{"compound": "ZrSi2", "space_group": "Cmcm", "system": "Mg migration by the interstitial mechanism, axes c < a < b", "method": "r2SCAN", "Bader charge of Mg (in the lowest state) [e]": 1.55, "magnetic moment of Mg (in the lowest state) [μB]": 0, "relaxation volume (in the lowest state) [Å³]": 22.1, "shortest Mg-Si distance (in the lowest state) [Å]": 2.36, "shortest Mg-Zr distance (in the lowest state) [Å]": 2.90}
{"compound": "an extra Mg atom in hydrogenated amorphous silicon carbonitride (SiCN:H) with 21% H", "system": "charge 0, mean over cells", "method": "r2SCAN", "remark": "the glass is a bond-switching model; the guest binds to a flaw of the glass in some cells", "Bader charge of Mg (at the start of migration) [e]": 1.70, "net spin moment (at the start of migration) [μB]": 0.0, "distance from Mg to its nearest atom (at the start of migration) [Å]": 1.96, "strain energy of the glass (at the start of migration) [eV]": 2.22}
{"compound": "amorphous MoN with one Mo atom replaced by Mg", "system": "mean value over the sites sampled", "method": "r2SCAN", "remark": "a learned potential made the glass", "Bader charge of Mg [e]": 1.69, "Bader volume of Mg [Å³]": 4.7, "magnetic moment of Mg [μB]": 0, "distance from Mg to its nearest atom [Å]": 2.03}
{"compound": "MgO", "space_group": "Fm-3m", "system": "B on Mg's site next to a vacancy of O, charge +3, atom: Mg with 5 O at 1.96 to 2.18 Å, 2.3 Å from the defect", "method": "r2SCAN", "Bader charge of Mg (ground state) [e]": 1.65, "change in the Bader charge of Mg (from the perfect crystal) [e]": -0.02}
{"compound": "bare anatase TiO2(101)", "system": "Mg atom (bonded to 2 C, and to 2 O of the surface) of intact adsorbed MgCp2, coverage 0.86 per nm²", "method": "r2SCAN on r2SCAN+rVV10 geometries", "remark": "partly dissociated, with a bond stretched by over 18%", "Bader charge of Mg (ground state) [e]": 1.66, "Bader charge of Mg (with the core hole, counting its charge) [e]": 2.10, "adsorbate's gain of Bader electrons with the core hole (which overstates the charge transfer)": 0.24}
{"compound": "additional magnesium atom in the amorphous La2Si2O7 matrix", "system": "+2 charge state, average over supercells", "method": "r2SCAN", "remark": "a learned potential made the glass", "Bader charge of Mg (at the transition state of migration) [e]": 1.77, "net spin moment (at the transition state of migration) [μB]": 0.0, "distance from Mg to its nearest atom (at the transition state of migration) [Å]": 1.90, "strain energy of the glass (at the transition state of migration) [eV]": 3.04}